Computed values

[r²SCAN+U] orthorhombic CaVSiO4 (Imma): enthalpy of formation = -2.89 eV atom⁻¹
[r²SCAN+U] tetragonal Ba2TiReO6 (P4/mmm): enthalpy of formation = -2.92 eV atom⁻¹
[GGA-PBE] orthorhombic FeAuSeI (I212121): enthalpy of formation = 0.01 eV atom⁻¹
[GGA-PBE] hexagonal LaMgSnH (P-6m2): enthalpy of formation = -0.58 eV atom⁻¹
[GGA-PBE] MgHfO3 (Pnma): enthalpy of formation = -3.06 eV atom⁻¹
[r²SCAN+rVV10] Na2Mg3Cl8 (R-3m): enthalpy of formation = -2.20 eV atom⁻¹
[GGA-PBE] tetragonal TlBr (P4/nmm): enthalpy of formation = -0.84 eV atom⁻¹; vs observed: TlBr (Pm-3m): formation enthalpy -41.2 kcal/mol, or -0.893 eV/atom (298 K)
[r²SCAN] monoclinic Mg2VO3 (C2/m): enthalpy of formation = -2.71 eV atom⁻¹
[r²SCAN] TaNbN2 (P-6m2): enthalpy of formation = -1.34 eV atom⁻¹
[r²SCAN] Li4BrCl3 (Pm-3m): enthalpy of formation = -1.97 eV atom⁻¹
[r²SCAN+rVV10] BaRu2Sb2 (I4/mmm): enthalpy of formation = -0.52 eV atom⁻¹
[r²SCANh] orthorhombic TiO2 (Cmce): enthalpy of formation = -3.32 eV atom⁻¹; vs observed: TiO2 (phase not stated): formation enthalpy -3.246 eV/atom (298.15 K)